Calculated properties

| formula | symmetry | system | theory | result |
|---|---|---|---|---|
| monoclinic ordered Ge0.1Si0.9 | #8 | Ge_i⁰ center, 30-atom cell | vdW-DF2 | calculated maximum gap around the Fermi energy 0.779 eV; calculated occupied-unoccupied gap 0.000 eV |
| K2PO3F | Pnma | - | AM05 | calculated maximum gap around the Fermi energy 4.732 eV; calculated occupied-unoccupied gap 4.732 eV |
| hexagonal HAl5O8 | #186 | - | PBE0 | calculated maximum gap around the Fermi energy 7.744 eV; calculated occupied-unoccupied gap 7.744 eV |
| triclinic InGa2Al3As6 | #1 | - | mBJ | calculated maximum gap around the Fermi energy 1.486 eV; calculated occupied-unoccupied gap 1.486 eV |
| Sn3Ge2SiN8 | Pm | neutral Sn vacancy (site 1 of 3), 28-atom cell | PBEsol0 | calculated maximum gap around the Fermi energy 2.209 eV; calculated occupied-unoccupied gap 2.209 eV; net magnetic moment of the simulation cell (spin only) 4 Bohr magnetons; max. atomic spin moment ms 0.684 Bohr magnetons |
| tetragonal ordered Hf0.25Zr0.5Ti0.25O2 | #82 | - | r2SCAN | calculated maximum gap around the Fermi energy 3.739 eV; calculated occupied-unoccupied gap 3.739 eV |
| cubic ordered Al0.25In0.75N | #215 | Zn_Al center, 1 in 4 | r2SCAN | calculated maximum gap around the Fermi energy 0.643 eV; calculated occupied-unoccupied gap 0.000 eV |
| trigonal Pb3SSeTe | #156 | Cu_i⁰ center, 24-atom cell | SCAN | calculated maximum gap around the Fermi energy 0.681 eV; calculated occupied-unoccupied gap 0.000 eV |